With r2SCAN, we obtain for an O atom (bonded to 1 In, 1 Ga and 1 Zn; 3.29 Å from the defect) at an O vacancy holding two H (charge 0; as two H on metals; the missing O was bonded to 2 In and 1 Ga; nearest metals Ga at 1.8 Å, In at 2.3 Å, In at 2.4 Å, Ga at 3.2 Å and Ga at 3.4 Å) in low-density a-InGaZnO₄ (ρ = 5.24 g/cm³) (remark: not checked against measurements; a learned potential made the glass; with the core hole its sign may differ) an initial-state O 1s binding-energy shift (relative to its element's mean in the defect-free film) of -0.56 eV and an initial-state O 1s binding-energy shift (relative to the same atom without the defect) of 0.03 eV.
With r2SCAN, we obtain for an O atom (bonded to 1 In and 3 Zn; 3.09 Å from the defect) at an O vacancy holding one H (charge +1; as H on metal; the missing O was bonded to 3 In and 1 Zn; nearest metals Zn at 1.9 Å, In at 2.2 Å, In at 2.4 Å, In at 2.6 Å and In at 3.5 Å) in non-crystalline In–Ga–Zn oxide with [In]:[Ga]:[Zn] = 2:1:1 (remark: not checked against measurements; a learned potential made the glass; without the cell's charged background, about 0.2 eV higher per unit of positive charge; with the core hole its sign may differ) an initial-state O 1s binding-energy shift (relative to its element's mean in the defect-free film) of 0.22 eV and an initial-state O 1s binding-energy shift (relative to the same atom without the defect) of -0.28 eV.
With r2SCAN, we obtain for an O atom (bonded to 4 Ga; to 3 Ga without the defect; 2.58 Å from the defect) at interstitial H (charge -1; as H on metal; nearest metals Ga at 1.6 Å, Ga at 2.5 Å, Ga at 2.6 Å, Ga at 2.8 Å and Ga at 3.7 Å) in amorphous Ga₂O₃ (remark: not checked against measurements; a learned potential made the glass; usually not the lowest form at this charge; includes a lasting rearrangement of the glass; without the cell's charged background, about 0.2 eV higher per unit of positive charge; with the core hole its sign may differ) an initial-state O 1s binding-energy shift (relative to its element's mean in the defect-free film) of -0.46 eV and an initial-state O 1s binding-energy shift (relative to the same atom without the defect) of -0.52 eV.
Calculations on an O atom (bonded to 3 Ga; 3.81 Å from the defect) at an O vacancy (charge +2; the missing O was bonded to 1 Ga and 2 Zn; nearest metals Zn at 2.4 Å, Zn at 2.6 Å, Ga at 2.8 Å, Ga at 3.4 Å and Ga at 3.4 Å) in non-crystalline In–Ga–Zn oxide with [In]:[Ga]:[Zn] = 1:3:2 with r2SCAN (remark: not checked against measurements; a learned potential made the glass; without the cell's charged background, about 0.2 eV higher per unit of positive charge; with the core hole its sign may differ) yield an initial-state O 1s binding-energy shift (relative to its element's mean in the defect-free film) of 0.29 eV and an initial-state O 1s binding-energy shift (relative to the same atom without the defect) of 0.06 eV.